DFT results

Task: estimate the PBE+D3(BJ) result for Ga2Al3InN6 (Cm) (remark: doubtful: it includes the strain energy of another functional's geometry).
Answer: E_mix (ref. InGa5N6 and InAl5N6, both Cm) 3.369 meV atom⁻¹